Relaxed structures from a DFT study of CHOH adsorbed on Mo(321) precovered with 3.6 N(CH3)2 per nm²

They can include metastable forms and reference structures, such as a clean host or a free molecule. Learned potentials proposed many of the starting structures, and made any amorphous part.

A slab (C9H26Mo66N4O), relaxed in rev-vdW-DF2 with the first 30 atoms held:
106
Lattice="9.9571 0 0 -1.9914 11.1768 0 0 0 25" pbc="T T F"
Mo 0 0 6
Mo 7.966 1.863 6
Mo 5.974 3.726 6
Mo 3.983 5.588 6
Mo 1.991 7.451 6
Mo 0 9.314 6
Mo 2.987 0.532 6.841
Mo 0.996 2.395 6.841
Mo 8.961 4.258 6.841
Mo 6.97 6.121 6.841
Mo 4.978 7.983 6.841
Mo 2.987 9.846 6.841
Mo 5.974 1.065 7.683
Mo 3.983 2.927 7.683
Mo 1.991 4.79 7.683
Mo 0 6.653 7.683
Mo 7.966 8.516 7.683
Mo 5.974 10.379 7.683
Mo 8.961 1.597 8.525
Mo 6.97 3.46 8.525
Mo 4.978 5.322 8.525
Mo 2.987 7.185 8.525
Mo 0.996 9.048 8.525
Mo -0.996 10.911 8.525
Mo 3.983 0.266 9.366
Mo 1.991 2.129 9.366
Mo 0 3.992 9.366
Mo 7.966 5.854 9.366
Mo 5.974 7.717 9.366
Mo 3.983 9.58 9.366
Mo 6.996 0.801 10.193
Mo 5.001 2.66 10.223
Mo 3.003 4.525 10.222
Mo 1.016 6.398 10.206
Mo -0.984 8.261 10.215
Mo 6.981 10.122 10.213
Mo 0.051 1.303 11.07
Mo 8 3.162 11.064
Mo 6.006 5.03 11.055
Mo 4.017 6.911 11.081
Mo 2.031 8.74 11.056
Mo 0.046 10.625 11.05
Mo 8.956 5.593 11.821
Mo 2.995 1.888 11.917
Mo 0.996 3.758 11.873
Mo 6.984 7.453 11.892
Mo 4.981 9.342 11.9
Mo 3.031 11.146 11.879
Mo -0.008 7.92 12.749
Mo 8.01 0.538 12.839
Mo 5.964 2.339 12.766
Mo 3.968 4.246 12.783
Mo 1.998 6.067 12.784
Mo 7.984 9.797 12.76
Mo 6.966 4.837 13.449
Mo 0.984 10.421 13.42
Mo 1.026 1.149 13.457
Mo 8.982 2.98 13.462
Mo 5.004 6.697 13.458
Mo 2.997 8.484 13.59
Mo 3.969 1.588 14.269
Mo -0.018 5.305 14.291
Mo 7.995 7.123 14.296
Mo 3.868 10.795 14.312
Mo 6.11 9.062 14.352
Mo 1.968 3.453 14.466
C 7.875 0.206 14.966
H 6.796 1.755 15.551
N 2.925 9.274 15.644
H 0.903 10.034 15.612
H 6.732 10.981 15.566
O 6.966 0.854 15.932
H 4.765 4.219 15.854
N 3.342 2.65 15.998
N 7.271 8.141 16.035
H -1.324 9.764 16.034
N 0.837 4.474 16.062
H 4.763 8.439 16.249
H 2.225 6.057 16.263
C 1.627 9.507 16.275
H -0.51 2.856 16.352
H 6.028 6.489 16.537
C 4.343 3.544 16.612
H 1.155 8.551 16.57
H 1.968 1.167 16.655
C 3.788 8.707 16.68
C 8.135 9.094 16.75
C -0.089 3.707 16.912
C 1.488 5.514 16.872
C 6.707 7.205 17.024
C 2.764 1.81 17.058
H 5.167 2.952 17.06
H 3.358 7.786 17.121
H 1.724 10.146 17.175
H 9.029 4.343 17.255
H 0.745 6.239 17.261
H -1.044 8.558 17.33
H 3.89 4.145 17.422
H 3.543 1.168 17.513
H 7.516 6.635 17.52
H 3.954 9.436 17.5
H 7.542 9.7 17.465
H 1.999 5.069 17.748
H 0.426 3.316 17.809
H 6.151 7.746 17.815
H 2.342 2.435 17.866

A slab (C9H26Mo66N4O), relaxed in rev-vdW-DF2 with the first 30 atoms held:
106
Lattice="9.9571 0 0 -1.9914 11.1768 0 0 0 25" pbc="T T F"
Mo 0 0 6
Mo 7.966 1.863 6
Mo 5.974 3.726 6
Mo 3.983 5.588 6
Mo 1.991 7.451 6
Mo 0 9.314 6
Mo 2.987 0.532 6.841
Mo 0.996 2.395 6.841
Mo 8.961 4.258 6.841
Mo 6.97 6.121 6.841
Mo 4.978 7.983 6.841
Mo 2.987 9.846 6.841
Mo 5.974 1.065 7.683
Mo 3.983 2.927 7.683
Mo 1.991 4.79 7.683
Mo 0 6.653 7.683
Mo 7.966 8.516 7.683
Mo 5.974 10.379 7.683
Mo 8.961 1.597 8.525
Mo 6.97 3.46 8.525
Mo 4.978 5.322 8.525
Mo 2.987 7.185 8.525
Mo 0.996 9.048 8.525
Mo -0.996 10.911 8.525
Mo 3.983 0.266 9.366
Mo 1.991 2.129 9.366
Mo 0 3.992 9.366
Mo 7.966 5.854 9.366
Mo 5.974 7.717 9.366
Mo 3.983 9.58 9.366
Mo 6.988 0.81 10.209
Mo 4.994 2.668 10.215
Mo 3.008 4.527 10.21
Mo 1.019 6.387 10.212
Mo -0.98 8.248 10.231
Mo 6.975 10.115 10.231
Mo 0.023 10.629 11.04
Mo 0.03 1.32 11.069
Mo 7.998 3.159 11.059
Mo 6.019 5.033 11.061
Mo 4.027 6.908 11.075
Mo 2.025 8.754 11.061
Mo 2.988 11.172 11.826
Mo 3.013 1.873 11.89
Mo 0.981 3.758 11.909
Mo -0.963 5.564 11.883
Mo 6.966 7.479 11.908
Mo 4.972 9.349 11.881
Mo -0.05 7.96 12.711
Mo 7.974 0.502 12.803
Mo 5.971 2.328 12.759
Mo 3.981 4.228 12.773
Mo 2.029 6.091 12.772
Mo 7.936 9.83 12.786
Mo 6.982 4.847 13.425
Mo 0.982 10.457 13.414
Mo 0.999 1.113 13.456
Mo 5.003 6.735 13.46
Mo 2.928 8.511 13.514
Mo 8.995 2.929 13.563
Mo 4.017 1.538 14.29
Mo 2.072 3.361 14.316
Mo 7.971 7.143 14.283
Mo 3.961 10.874 14.291
Mo -0.071 5.38 14.461
Mo 5.938 9.023 14.46
C 1.478 6.967 14.679
H 1.071 7.912 15.104
N 8.922 3.773 15.615
H 6.878 4.495 15.599
H 2.527 5.607 15.663
H -1.162 9.763 15.797
O 1.701 6.106 15.885
N 3.263 2.551 16.026
H 4.562 4.224 16.013
N 7.337 8.232 15.989
N 4.839 10.061 16.061
H 8.258 0.439 16.21
C 7.602 3.936 16.236
H 0.85 3.054 16.285
H 3.473 8.471 16.413
H 2.062 0.871 16.533
H 7.148 2.953 16.457
C -1.579 9.1 16.57
C -0.177 3.195 16.658
C 4.082 3.548 16.735
H 5.933 6.799 16.688
C 5.528 11.1 16.841
C 3.914 9.328 16.943
C 2.719 1.607 17.02
H 9.416 2.204 16.989
H -0.758 8.487 16.996
C 6.753 7.425 17.069
H 6.8 0.672 17.231
H 7.669 4.52 17.176
H 4.872 3.052 17.335
H 3.091 9.986 17.285
H 3.461 4.143 17.436
H 7.966 9.719 17.389
H 3.54 1.064 17.526
H -0.127 3.863 17.542
H 7.521 6.766 17.519
H 6.043 10.655 17.715
H 2.142 2.137 17.803
H 4.438 8.954 17.842
H 6.362 8.072 17.876

A slab (C9H26Mo66N4O), relaxed in rev-vdW-DF2 with the first 30 atoms held:
106
Lattice="9.9571 0 0 -1.9914 11.1768 0 0 0 25" pbc="T T F"
Mo 0 0 6
Mo 7.966 1.863 6
Mo 5.974 3.726 6
Mo 3.983 5.588 6
Mo 1.991 7.451 6
Mo 0 9.314 6
Mo 2.987 0.532 6.841
Mo 0.996 2.395 6.841
Mo 8.961 4.258 6.841
Mo 6.97 6.121 6.841
Mo 4.978 7.983 6.841
Mo 2.987 9.846 6.841
Mo 5.974 1.065 7.683
Mo 3.983 2.927 7.683
Mo 1.991 4.79 7.683
Mo 0 6.653 7.683
Mo 7.966 8.516 7.683
Mo 5.974 10.379 7.683
Mo 8.961 1.597 8.525
Mo 6.97 3.46 8.525
Mo 4.978 5.322 8.525
Mo 2.987 7.185 8.525
Mo 0.996 9.048 8.525
Mo -0.996 10.911 8.525
Mo 3.983 0.266 9.366
Mo 1.991 2.129 9.366
Mo 0 3.992 9.366
Mo 7.966 5.854 9.366
Mo 5.974 7.717 9.366
Mo 3.983 9.58 9.366
Mo 6.98 0.811 10.214
Mo 4.989 2.67 10.216
Mo 3.023 4.528 10.227
Mo 1.017 6.388 10.224
Mo -0.98 8.253 10.219
Mo 6.992 10.124 10.204
Mo 8.002 3.175 11.048
Mo 0.04 1.289 11.054
Mo 6.022 5.03 11.071
Mo 4.015 6.896 11.059
Mo 2.024 8.755 11.054
Mo 0.039 10.634 11.075
Mo 4.973 9.325 11.814
Mo 4.992 0.004 11.898
Mo 2.986 1.887 11.907
Mo 1.019 3.698 11.866
Mo -0.984 5.614 11.91
Mo 6.975 7.485 11.868
Mo 7.959 0.468 12.744
Mo 5.988 2.35 12.766
Mo 4 4.248 12.847
Mo 1.994 6.068 12.776
Mo -0.009 7.976 12.782
Mo 7.97 9.791 12.781
Mo 8.938 2.974 13.41
Mo 5.013 6.723 13.441
Mo 2.993 8.573 13.449
Mo 7 4.878 13.458
Mo 1.013 10.394 13.458
Mo 1.024 1.023 13.562
Mo 1.82 3.369 14.323
Mo -0.013 5.31 14.271
Mo 5.966 9.03 14.293
Mo 4.03 10.846 14.309
Mo 4.133 1.623 14.382
Mo 7.945 7.179 14.468
H 4.683 4.322 14.919
C 3.829 3.585 15.128
N 0.913 1.794 15.61
H 8.825 2.494 15.569
H 0.785 7.927 15.868
N 5.312 0.71 16.039
H 6.62 2.374 16.021
H 2.954 5.141 16.009
N -0.645 6.363 16.002
N 6.839 8.225 16.065
H 2.778 1.017 16.229
C 9.569 2.006 16.24
O 2.958 4.162 16.151
H -1.715 9.798 16.227
H 5.486 6.625 16.393
H 9.122 1.045 16.553
C 1.787 1.247 16.65
H 7.933 4.878 16.646
C 0.36 7.248 16.62
H 2.092 10.229 16.558
C 6.147 1.696 16.744
C 5.918 7.478 16.938
C 7.508 9.269 16.854
C 2.752 10.966 17.039
H 1.382 0.308 17.073
H -0.305 2.665 17.127
C 8.731 5.516 17.055
H 1.183 6.649 17.061
H 6.775 10.006 17.241
H 6.935 1.188 17.336
H 5.09 8.127 17.284
H 5.528 2.297 17.437
H -0.088 7.843 17.438
H 1.923 1.973 17.475
H -0.449 4.867 17.503
H 3.562 10.422 17.563
H 8.025 8.832 17.729
H 4.166 0.342 17.806
H 6.443 7.096 17.834
H 8.311 6.134 17.869

A slab (C9H26Mo66N4O), relaxed in rev-vdW-DF2 with the first 30 atoms held:
106
Lattice="9.9571 0 0 -1.9914 11.1768 0 0 0 25" pbc="T T F"
Mo 0 0 6
Mo 7.966 1.863 6
Mo 5.974 3.726 6
Mo 3.983 5.588 6
Mo 1.991 7.451 6
Mo 0 9.314 6
Mo 2.987 0.532 6.841
Mo 0.996 2.395 6.841
Mo 8.961 4.258 6.841
Mo 6.97 6.121 6.841
Mo 4.978 7.983 6.841
Mo 2.987 9.846 6.841
Mo 5.974 1.065 7.683
Mo 3.983 2.927 7.683
Mo 1.991 4.79 7.683
Mo 0 6.653 7.683
Mo 7.966 8.516 7.683
Mo 5.974 10.379 7.683
Mo 8.961 1.597 8.525
Mo 6.97 3.46 8.525
Mo 4.978 5.322 8.525
Mo 2.987 7.185 8.525
Mo 0.996 9.048 8.525
Mo -0.996 10.911 8.525
Mo 3.983 0.266 9.366
Mo 1.991 2.129 9.366
Mo 0 3.992 9.366
Mo 7.966 5.854 9.366
Mo 5.974 7.717 9.366
Mo 3.983 9.58 9.366
Mo 6.983 0.805 10.208
Mo 4.998 2.666 10.204
Mo 3.003 4.535 10.224
Mo 1.009 6.388 10.223
Mo -0.987 8.249 10.233
Mo 6.989 10.12 10.206
Mo 0.032 1.294 11.051
Mo 8.009 3.173 11.052
Mo 6.024 5.05 11.068
Mo 4.015 6.891 11.068
Mo 2.013 8.76 11.05
Mo 0.028 10.63 11.073
Mo 4.978 9.314 11.827
Mo 4.998 0.013 11.887
Mo 2.972 1.882 11.896
Mo 1.031 3.699 11.882
Mo -0.983 5.619 11.911
Mo 6.971 7.497 11.877
Mo 7.968 0.464 12.752
Mo 5.99 2.357 12.753
Mo 4.065 4.176 12.774
Mo 1.973 6.094 12.791
Mo -0.02 7.965 12.795
Mo 7.972 9.81 12.802
Mo 8.965 2.976 13.415
Mo 2.982 8.642 13.433
Mo 6.991 4.877 13.451
Mo 4.946 6.655 13.507
Mo 0.998 10.433 13.467
Mo 1.019 1.061 13.566
Mo 4.05 1.534 14.315
Mo -0.042 5.276 14.289
Mo 5.948 9.022 14.296
Mo 4.023 10.882 14.293
Mo 1.871 3.472 14.397
C 3.363 5.201 14.483
Mo 7.924 7.16 14.466
H 3.046 6.341 14.602
N 0.939 1.901 15.617
H 8.84 2.584 15.586
H 0.822 7.853 15.83
H 6.433 2.509 15.92
O 3.256 4.629 15.859
N 5.255 0.749 16.011
N -0.665 6.349 16.012
N 6.821 8.203 16.064
C 9.574 2.051 16.233
H -1.72 9.768 16.22
H 2.844 1.246 16.294
H 2.713 5.242 16.405
H 5.484 6.591 16.416
H 9.135 1.065 16.471
C 0.362 7.218 16.602
H 2.145 10.211 16.577
C 1.809 1.348 16.662
C 6.003 1.83 16.673
H 7.872 4.923 16.692
C 7.496 9.249 16.846
C 5.893 7.468 16.941
H 1.48 0.343 16.988
C 2.761 10.997 17.038
C 8.691 5.544 17.084
H 1.159 6.607 17.085
H -0.326 2.652 17.164
H 6.768 9.996 17.225
H 6.825 1.415 17.291
H 5.34 2.415 17.341
H 5.05 8.115 17.254
H -0.062 7.865 17.393
H 1.83 2.013 17.55
H -0.506 4.877 17.54
H 3.606 10.517 17.569
H 8.005 8.814 17.728
H 4.145 0.351 17.797
H 8.296 6.19 17.889
H 6.408 7.123 17.858

A slab (C9H26Mo66N4O), relaxed in rev-vdW-DF2 with the first 30 atoms held:
106
Lattice="9.9571 0 0 -1.9914 11.1768 0 0 0 25" pbc="T T F"
Mo 0 0 6
Mo 7.966 1.863 6
Mo 5.974 3.726 6
Mo 3.983 5.588 6
Mo 1.991 7.451 6
Mo 0 9.314 6
Mo 2.987 0.532 6.841
Mo 0.996 2.395 6.841
Mo 8.961 4.258 6.841
Mo 6.97 6.121 6.841
Mo 4.978 7.983 6.841
Mo 2.987 9.846 6.841
Mo 5.974 1.065 7.683
Mo 3.983 2.927 7.683
Mo 1.991 4.79 7.683
Mo 0 6.653 7.683
Mo 7.966 8.516 7.683
Mo 5.974 10.379 7.683
Mo 8.961 1.597 8.525
Mo 6.97 3.46 8.525
Mo 4.978 5.322 8.525
Mo 2.987 7.185 8.525
Mo 0.996 9.048 8.525
Mo -0.996 10.911 8.525
Mo 3.983 0.266 9.366
Mo 1.991 2.129 9.366
Mo 0 3.992 9.366
Mo 7.966 5.854 9.366
Mo 5.974 7.717 9.366
Mo 3.983 9.58 9.366
Mo 6.984 0.812 10.215
Mo 4.99 2.654 10.219
Mo 3.009 4.517 10.2
Mo 1.007 6.403 10.228
Mo -0.985 8.252 10.199
Mo 6.989 10.121 10.22
Mo 0.02 1.327 11.075
Mo 7.999 3.16 11.061
Mo 6.019 5.025 11.051
Mo 4.034 6.9 11.053
Mo 2.014 8.752 11.076
Mo 0.035 10.63 11.072
Mo 4.991 9.342 11.809
Mo 2.986 1.885 11.884
Mo 0.98 3.734 11.873
Mo -0.956 5.569 11.896
Mo 7 7.47 11.896
Mo 3.003 11.17 11.914
Mo 2.098 5.983 12.748
Mo 7.973 0.51 12.786
Mo 5.962 2.319 12.795
Mo 4.007 4.167 12.781
Mo 0.004 7.955 12.838
Mo 7.939 9.835 12.774
Mo 6.963 4.847 13.421
Mo 4.975 6.699 13.418
Mo 1.017 1.171 13.485
Mo 2.926 8.461 13.506
Mo 0.971 10.526 13.494
Mo 8.955 2.967 13.582
H -0.548 9.366 14.036
Mo -0.032 5.377 14.342
C 1.283 7.189 14.318
Mo 7.849 7.172 14.311
Mo 5.899 9.028 14.298
Mo 3.961 10.772 14.265
Mo 2.087 3.385 14.351
Mo 4.038 1.577 14.484
N 8.919 3.878 15.614
H 6.991 4.866 15.66
O 1.063 6.977 15.743
H 4.549 4.517 15.758
N 5.086 0.353 16.048
N 6.995 8.223 16.007
H -1.492 9.76 16.023
H 0.636 2.711 16.146
N 3.264 2.861 16.093
H 1.904 6.607 16.094
H 6.74 1.641 16.26
C 7.725 4.349 16.323
H 1.507 10.131 16.285
H 5.53 6.762 16.478
C -0.254 3.154 16.618
C 4.061 3.993 16.594
C 7.878 9.157 16.73
H 7.193 3.516 16.814
C 2.366 10.53 16.849
C 6.115 0.985 16.882
H 2.129 1.279 16.948
C 6.179 7.489 16.987
H 9.127 2.312 17.053
H 3.417 4.715 17.14
H 7.996 5.089 17.103
H 3.026 9.677 17.099
H 6.772 0.219 17.342
C 2.713 2.156 17.259
H 4.836 3.647 17.305
H 0.057 3.825 17.446
H -1.383 8.603 17.39
H 7.283 9.847 17.36
H 5.537 8.184 17.562
H 5.671 1.578 17.707
H 6.821 6.951 17.712
H 1.998 10.96 17.798
H 3.531 1.82 17.919
H 2.068 2.821 17.863

A slab (C9H26Mo66N4O), relaxed in rev-vdW-DF2 with the first 30 atoms held:
106
Lattice="9.9571 0 0 -1.9914 11.1768 0 0 0 25" pbc="T T F"
Mo 0 0 6
Mo 7.966 1.863 6
Mo 5.974 3.726 6
Mo 3.983 5.588 6
Mo 1.991 7.451 6
Mo 0 9.314 6
Mo 2.987 0.532 6.841
Mo 0.996 2.395 6.841
Mo 8.961 4.258 6.841
Mo 6.97 6.121 6.841
Mo 4.978 7.983 6.841
Mo 2.987 9.846 6.841
Mo 5.974 1.065 7.683
Mo 3.983 2.927 7.683
Mo 1.991 4.79 7.683
Mo 0 6.653 7.683
Mo 7.966 8.516 7.683
Mo 5.974 10.379 7.683
Mo 8.961 1.597 8.525
Mo 6.97 3.46 8.525
Mo 4.978 5.322 8.525
Mo 2.987 7.185 8.525
Mo 0.996 9.048 8.525
Mo -0.996 10.911 8.525
Mo 3.983 0.266 9.366
Mo 1.991 2.129 9.366
Mo 0 3.992 9.366
Mo 7.966 5.854 9.366
Mo 5.974 7.717 9.366
Mo 3.983 9.58 9.366
Mo 6.995 0.805 10.203
Mo 4.99 2.679 10.208
Mo 3.002 4.538 10.222
Mo 1.009 6.404 10.221
Mo -0.988 8.252 10.193
Mo 6.985 10.111 10.235
Mo 7.997 3.168 11.045
Mo 0.051 1.306 11.067
Mo 6.006 5.04 11.054
Mo 4.022 6.918 11.089
Mo 2.023 8.759 11.071
Mo 0.028 10.607 11.064
Mo 4.988 0.006 11.821
Mo -0.994 5.586 11.821
Mo 3.005 1.898 11.907
Mo 0.994 3.737 11.872
Mo 7.002 7.47 11.92
Mo 4.98 9.339 11.888
Mo 5.977 2.343 12.746
Mo 7.956 0.482 12.774
Mo 3.976 4.236 12.783
Mo 1.988 5.996 12.783
Mo 7.944 9.821 12.791
Mo 0.011 7.928 12.852
Mo 8.967 2.971 13.434
Mo 6.963 4.832 13.443
Mo 0.985 1.151 13.476
Mo 5 6.7 13.461
Mo 2.997 8.557 13.523
Mo 1.039 10.524 13.481
Mo 4.017 1.581 14.279
Mo -0.023 5.228 14.325
Mo 7.953 7.079 14.294
Mo 4.027 10.932 14.307
Mo 1.937 3.403 14.485
Mo 5.976 9.046 14.457
C 0.943 8.628 14.613
H 1.832 7.014 15.248
H 0.574 9.529 15.228
O 1.869 7.979 15.509
H 8.628 0.597 15.907
H 4.719 4.153 15.927
N 3.308 2.572 16.015
N 7.149 8.005 16.023
N 5.106 10.312 16.036
N 0.741 4.304 16.109
H -1.457 9.636 16.144
H 9.158 2.84 16.157
H 5.718 6.486 16.414
C 7.889 0.228 16.632
H 1.924 1.067 16.595
H 2.325 5.627 16.628
C 4.313 3.438 16.658
H 3.725 8.835 16.698
C -0.262 3.512 16.843
C 8.104 8.83 16.78
H 7.237 1.075 16.926
C 6.484 7.07 16.946
C 2.725 1.683 17.032
H 5.153 2.831 17.049
C 1.423 5.183 17.073
H -1.004 8.217 17.143
C 4.257 9.715 17.079
H 8.951 4.175 17.327
H 3.496 1.003 17.447
H 0.76 5.999 17.421
H 7.217 6.361 17.38
H 3.503 10.444 17.44
H 3.876 3.992 17.509
H 6.42 11.055 17.542
H 0.213 2.898 17.632
H 7.617 9.283 17.663
H 6.004 7.612 17.782
H 2.309 2.267 17.875
H 1.735 4.607 17.965
H 4.869 9.421 17.953

A slab (C8H24Mo66N4), relaxed in rev-vdW-DF2 with the first 30 atoms held:
102
Lattice="9.9571 0 0 -1.9914 11.1768 0 0 0 25" pbc="T T F"
Mo 0 0 6
Mo 7.966 1.863 6
Mo 5.974 3.726 6
Mo 3.983 5.588 6
Mo 1.991 7.451 6
Mo 0 9.314 6
Mo 2.987 0.532 6.841
Mo 0.996 2.395 6.841
Mo 8.961 4.258 6.841
Mo 6.97 6.121 6.841
Mo 4.978 7.983 6.841
Mo 2.987 9.846 6.841
Mo 5.974 1.065 7.683
Mo 3.983 2.927 7.683
Mo 1.991 4.79 7.683
Mo 0 6.653 7.683
Mo 7.966 8.516 7.683
Mo 5.974 10.379 7.683
Mo 8.961 1.597 8.525
Mo 6.97 3.46 8.525
Mo 4.978 5.322 8.525
Mo 2.987 7.185 8.525
Mo 0.996 9.048 8.525
Mo -0.996 10.911 8.525
Mo 3.983 0.266 9.366
Mo 1.991 2.129 9.366
Mo 0 3.992 9.366
Mo 7.966 5.854 9.366
Mo 5.974 7.717 9.366
Mo 3.983 9.58 9.366
Mo 6.993 0.808 10.211
Mo 4.993 2.677 10.219
Mo 3.001 4.529 10.225
Mo 1.019 6.397 10.211
Mo -0.981 8.265 10.219
Mo 6.984 10.118 10.226
Mo 0.043 1.31 11.076
Mo 8 3.168 11.06
Mo 6.006 5.035 11.064
Mo 4.026 6.898 11.075
Mo 2.026 8.756 11.059
Mo 0.032 10.624 11.064
Mo 4.979 0.014 11.814
Mo -0.996 5.602 11.814
Mo 2.997 1.883 11.914
Mo 0.994 3.755 11.885
Mo 6.98 7.472 11.914
Mo 4.977 9.343 11.885
Mo 7.96 0.479 12.784
Mo 5.967 2.338 12.765
Mo 3.96 4.227 12.805
Mo 1.986 6.068 12.782
Mo -0.007 7.927 12.765
Mo 7.943 9.816 12.805
Mo 6.972 4.836 13.441
Mo 3.007 8.574 13.449
Mo 0.998 10.425 13.441
Mo 0.985 1.138 13.467
Mo 8.981 2.985 13.45
Mo 4.969 6.726 13.467
Mo 3.99 1.513 14.271
Mo 0.013 5.301 14.303
Mo 7.974 7.102 14.271
Mo 3.995 10.889 14.303
Mo 1.998 3.447 14.474
Mo 5.98 9.033 14.475
N 3.255 2.476 16.012
H 4.688 4.041 16.04
H 2.487 6.165 16.033
N 7.247 8.073 16.01
H -1.283 9.643 16.02
H 8.458 0.563 16.051
N 1.026 4.626 16.052
N 5.001 10.205 16.053
H 1.806 0.995 16.492
H 5.814 6.582 16.506
H -0.325 3.075 16.579
H 3.649 8.65 16.564
C 7.715 0.121 16.731
C 4.241 3.306 16.725
C 1.753 5.722 16.721
C 8.233 8.913 16.713
C 2.615 1.564 16.976
C 0.149 3.96 17.03
H 1.056 6.519 17.048
C 6.617 7.164 16.984
C 4.117 9.534 17.021
H 7.017 0.921 17.051
H 5.055 2.675 17.134
H -0.906 8.287 17.123
H 3.352 0.841 17.378
H -0.651 4.643 17.374
H 7.362 6.454 17.392
H 3.312 10.215 17.362
H 3.769 3.836 17.574
H 2.277 5.347 17.62
H 7.763 9.448 17.559
H 6.235 10.921 17.637
H 2.196 2.125 17.831
H 6.193 7.729 17.834
H 0.725 3.645 17.92
H 4.685 9.218 17.916
